DFT results

OH-terminated m-ZrO2(-111) (4.5 bridging OH nm⁻²), Hf atom (bonded to 4 N, and to 2 O of the surface) of intact adsorbed Hf(NMe2)4, adsorbed at an areal density of 0.75/nm² | r2SCAN ΔSCF on r2SCAN+rVV10 geometries (remark: not checked against measurements; a bond of the surface opens; less sure for a transition metal in a compound) | core-level Hf 4f7/2 binding-energy shift (relative to Hf bonded to 4 N in gaseous Hf(NMe2)4): 0.26 eV | initial-state part of the Hf 4f7/2 shift (relative to Hf bonded to 4 N in gaseous Hf(NMe2)4): 1.31 eV | final-state (screening) part of the Hf 4f7/2 shift (relative to Hf bonded to 4 N in gaseous Hf(NMe2)4): -1.05 eV
fluorinated m-HfO2(-111) at a coverage of 18.3 F atoms nm⁻², surface Hf atom (bonded to 3 O and 4 F, and to O of the adsorbate; 2.1 Å below the adsorbate-free surface's top heavy atom) beside intact adsorbed CF3COOH, adsorbed at an areal density of 0.76/nm² | HSE06 ΔSCF on r2SCAN+rVV10 geometries (remark: its lab check passed, but had no case like this; the surface is metastable, as it has a lower form; a bond of the surface opens; less sure for a transition metal in a compound) | core-level Hf 4f7/2 binding-energy shift (relative to the substrate's own line): 1.13 eV
anatase TiO2(001) hydroxylated to 4.7 terminal OH groups/nm², Hf atom (bonded to 4 N, and to 2 O of the surface) of intact adsorbed Hf(NMe2)4, adsorbed at an areal density of 0.78/nm² | r2SCAN ΔSCF on r2SCAN+rVV10 geometries (remark: not checked against measurements; the real surface's full reconstruction is left out; at best metastable, as a reacted form is lower; less sure for a transition metal in a compound) | core-level Hf 4f7/2 binding-energy shift (relative to Hf bonded to 4 N in gaseous Hf(NMe2)4): 1.23 eV | initial-state part of the Hf 4f7/2 shift (relative to Hf bonded to 4 N in gaseous Hf(NMe2)4): 2.36 eV | final-state (screening) part of the Hf 4f7/2 shift (relative to Hf bonded to 4 N in gaseous Hf(NMe2)4): -1.13 eV